With DFT (r2SCAN), we obtain for Sn2Co3Zr2 in Pn-3m (remark: the magnetic order is undecided) a largest atomic moment of 1.17 μB, a magnetisation of 0.27 T, a size of the spin polarisation at Fermi level of 18 % and a lead of parallel spins over the best other order of 1 meV per magnetic atom. Calculations on TlW3Te3 in P63/m with r2SCAN+rVV10 yield a density of 10.37 g/cm³, an energy above competing phases of -5 meV/atom, a cohesive energy of 5.15 eV/atom and a states at Fermi level of 0.07 per eV per atom. With DFT (r2SCAN), we obtain for ZnMg15S16 in Im-3m a density of 2.79 g/cm³, an energy above competing phases of 22 meV/atom and a cohesive energy of 3.94 eV/atom. With revTPSS, we obtain for ZrHf5S8 in Cm a formation energy of -1.6 eV per atom.